| Formula | Symmetry | Theory | Computed absorption onset relative to the band gap [eV] | Direct absorption onset at α = 10 μm⁻¹ [eV] | Direct optical absorption coefficient α at λ = 589 nm [per μm] | η_max of an ideal 0.5 μm thick solar cell (direct transitions only) [%] |
|---|---|---|---|---|---|---|
| SrLaAgSe3 | P21/m, no. 11 | r2SCAN+rVV10 shifted to the HSE06 gap | 0.10 | 3.21 | 1.4 | 17.6 |